* As1 H1 Sr1 Zn1 [P3m1], temperature: 300, grain: 50: Boltzmann equation in PET-MAD, on a structure that the potential relaxed and DFT didn't direction-averaged κL for 50 nm grains at 300 K from the phonon BTE with an MLIP 3.05 W/mK
* iron telluride FeTe2 [Pa-3], temperature: 300, grain: 50: Boltzmann equation in PET-MAD, on a structure that the potential relaxed and DFT didn't direction-averaged κL for 50 nm grains at 300 K from the phonon BTE with an MLIP 5.01 W/mK
* calcium magnesium beryllium antimonide CaMgBeSb2 [P3m1], temperature: 300, grain: 50: Boltzmann equation in PET-MAD, on a structure that the potential relaxed and DFT didn't direction-averaged κL for 50 nm grains at 300 K from the phonon BTE with an MLIP 1.82 W/mK
* FeF2 [P42/mnm], temperature: 300, grain: 50: Boltzmann equation in PET-OMat, on a structure that the potential relaxed and DFT didn't direction-averaged κL for 50 nm grains at 300 K from the phonon BTE with an MLIP 6.29 W/mK